Simulation summary

(11-20) NiP2Si surface [P3m1], t_film = 3.4 Å | DFT (r2SCAN) | surface energy per unit area 1.01 J/m²
(100) ClNaO2 surface [C2/c], t_film = 11.6 Å | DFT (PBEsol) | surface energy per unit area 0.18 J/m²
(100) Mo5NbTa2 surface [I4/mmm], t_film = 11.2 Å | SevenNet-l3i5 (machine-learned potential) | surface energy per unit area 2.33 J/m²
(101) Al4Fe5Ga surface [P4/mmm], t_film = 8.4 Å | DFT (PBEsol) | surface energy per unit area 2.39 J/m²